Computed values

## I-covered Si(100) at 1.7 I atoms/nm², starting from the clean p(2×2) buckled-dimer surface, reaction 1/2 I2(g) → I(surface), in-plane supercell area: 1.18 nm2
r2SCAN+rVV10 results
remark: this method missed its lab check on metals
mean differential reaction energy over the range from zero to this coverage: -2.03 eV

## V_As–H pair near the Al2O3/In0.5Ga0.5As(001) heterointerface, cation-terminated substrate, 4.9 Å inside In0.5Ga0.5As from interface 1, the cation-terminated top In0.5Ga0.5As (001) surface capped by Al2O3
r2SCAN meta-GGA results
remark: one site in one model; shallow levels aren't counted
q(EF = E_VBM), In0.5Ga0.5As: 2 e
thermodynamically stable charge state at EF = E_CBM in In0.5Ga0.5As: 0.00 e